Simulation summary

Al₃Co₇ (#12); r²SCAN; magnetic moment per atom: 1.06 Bohr magnetons per atom
lacunar spinel Ti₄GaS₈; r²SCAN; magnetic moment per atom: 0.00 Bohr magnetons per atom
RhNi₂Mo (#25); r²SCAN; magnetic moment per atom: 0.00 Bohr magnetons per atom
Sn₃CdCu₂S₈ (#166); r²SCAN; magnetic moment per atom: 0.00 Bohr magnetons per atom
orthorhombic perovskite InPrO₃; r²SCAN (remark: 4f moments left out); magnetic moment per atom: 0.00 Bohr magnetons per atom
Pd₃CaSi₂ (#12); r²SCAN; magnetic moment per atom: 0.00 Bohr magnetons per atom
Ga₂Ca₃O₆ (#166); r2SCAN+rVV10; magnetic moment per atom: 0.00 Bohr magnetons per atom
SnMg₂F₆ (#162); r2SCAN+rVV10; magnetic moment per atom: 0.00 Bohr magnetons per atom
NbTaN (#129); r²SCAN; magnetic moment per atom: 0.00 Bohr magnetons per atom
V₂BaO₆ (#21); LDA; magnetic moment per atom: 0.00 Bohr magnetons per atom
BaBS₃ (#14); r²SCAN; magnetic moment per atom: 0.00 Bohr magnetons per atom
Ca2SnO4 (Pbam); r2SCAN+rVV10; magnetic moment per atom: 0.00 Bohr magnetons per atom
CuAlS2 (P-4m2); r²SCAN; magnetic moment per atom: 0.00 Bohr magnetons per atom
Zr2SnSi3 (Pmmn); r²SCAN; magnetic moment per atom: 0.00 Bohr magnetons per atom
Sn₂ZnBeAs₄ (#121); HSE06; magnetic moment per atom: 0.00 Bohr magnetons per atom
GaPd₅P (#123); r²SCAN; magnetic moment per atom: 0.00 Bohr magnetons per atom
LiVO₅P (#62); r2SCAN+U; magnetic moment per atom: 0.00 Bohr magnetons per atom
ZrMgO₃ (#148); r2SCAN+rVV10; magnetic moment per atom: 0.00 Bohr magnetons per atom
Sb₄Te₃S₃ (#26); HSE06+D3; magnetic moment per atom: 0.00 Bohr magnetons per atom
CrRbF₆ (#148); r2SCAN+U (remark: the magnetic order is undecided); magnetic moment per atom: 0.12 Bohr magnetons per atom
beta-Ti₄Bi₂O₁₁; r²SCAN; magnetic moment per atom: 0.00 Bohr magnetons per atom
tetradymite-type Bi₂TeSe₂; r2SCAN+D4; magnetic moment per atom: 0.00 Bohr magnetons per atom
Hf₃ScSi₄ (#6); r²SCAN; magnetic moment per atom: 0.00 Bohr magnetons per atom
zinc-blende CuCl; HSE06; magnetic moment per atom: 0.00 Bohr magnetons per atom